Calculated properties

r2SCAN meta-GGA run on TiZn3Ga3 (R-3m) finished: r2SCAN full-QHA average linear CTE at 300 K = 16.0 ppm/K, degree of cancellation of the positive thermal expansivity contribution by negative-γ phonon modes at T = 300 K (r2SCAN meta-GGA) = 0.00 %
r2SCAN meta-GGA run on Ga3Sr3N5 (P-1) finished: r2SCAN full-QHA average linear CTE at 300 K = 8.7 ppm/K, degree of cancellation of the positive thermal expansivity contribution by negative-γ phonon modes at T = 300 K (r2SCAN meta-GGA) = 0.00 %
r2SCAN meta-GGA run on La6UO12 (R-3) finished: r2SCAN full-QHA average linear CTE at 300 K = 9.3 ppm/K, degree of cancellation of the positive thermal expansivity contribution by negative-γ phonon modes at T = 300 K (r2SCAN meta-GGA) = 0.00 %
r2SCAN meta-GGA run on ordered Mg0.5Zn0.5O (P3m1) finished: r2SCAN full-QHA average linear CTE at 300 K = 4.5 ppm/K, degree of cancellation of the positive thermal expansivity contribution by negative-γ phonon modes at T = 300 K (r2SCAN meta-GGA) = 22 %